Q: What does DFT (PBEsol) give for the band of the Si-H stretch of SiH bonded to four Si (one mode per cell) at the reacting site after the step SiH4(g) → SiH3* + H* (at an adatom and the nearest rest atom (bare Si and bare Si)) on clean Si(111)-2×2 with adatoms (1.5 nm² cell) (remark: the product may have lower forms)?
A: The average length of the stretching bonds is 1.513 Å.

Task: estimate the rev-vdW-DF2 result for the band of the O-H stretch of weakly hydrogen-bonded OH bonded to Hf and Si (one mode per cell) at the reacting site after the step O-HfCl3* + H2S → O-HfCl2(SH)* + HCl (earlier: HfCl4 binds at O-H and loses Cl as HCl) on α-cristobalite SiO2(101) surface with 4.9 single silanol groups per nm² (computational cell 1.6 nm² in area) (remark: the product may have lower forms).
Answer: average length of the stretching bonds 0.987 Å